Calculations on an oxygen vacancy (V_O) in the vicinity of the β-Ga2O3(-201)/amorphous Al2O3 interface (5.4 Å from interface 2 in a-Al2O3, coordinated by 3 Al) with TASK (remark: one site in one model; shallow levels aren't counted; a lower structure may be missing) yield a stable charge with the Fermi level at the VBM of β-Ga2O3 of 2 e and a stable charge with the Fermi level at the CBM of β-Ga2O3 of 0.00 e.